Calculated properties

BiPt3Se5 (P31c, No. 159); DFT (r2SCAN); cell volume per atom 22 Å^3/atom
Ni2MnO4 (C2/m); r²SCAN+U; cell volume per atom 10 Å^3/atom
LiCrMnGe (F-43m, No. 216); DFT (r2SCAN); largest site-resolved magnetic moment 3.72 Bohr magnetons; saturation magnetization 0.04 T; magnitude of the spin polarisation P at the Fermi energy 0.0 %
rock salt LiF; DD-RSH-CAM; calculated VBM–CBM gap 16.3 eV [lab value: band gap 14.2 eV (bulk)]
NdMnGeH (P4/nmm, No. 129); DFT (r2SCAN) (remark: 4f moments left out); magnetic moment per atom 0.0 μ_B/atom
RbGaMoI7 (Cmc2_1, No. 36); r²SCAN+rVV10; magnetic moment per atom 0.0 μ_B/atom
V4Co2Ni3Si3 (Amm2, No. 38); DFT (r2SCAN); G 139 GPa; modulus of elasticity in tension 340 GPa
RbTi2F7 (P4/mmm, No. 123); r²SCAN+U; cell volume per atom 16 Å^3/atom
Cs2KCeF6 (Fm-3m, No. 225); DFT (r2SCAN); calculated VBM–CBM gap 1.4 eV
La2GdN3 (P-3m1, No. 164); DFT (r2SCAN); largest site-resolved magnetic moment 6.94 Bohr magnetons; saturation magnetization 0.78 T; min(E_non-FM) − EFM 0.0 meV per magnetic atom
Ta5RhB4 (P4/mnc); DFT (PBE); heat of formation -0.6 eV per atom
K6CrSbTe3 (P6_3mc, No. 186); r²SCANh; cell volume per atom 40 Å^3/atom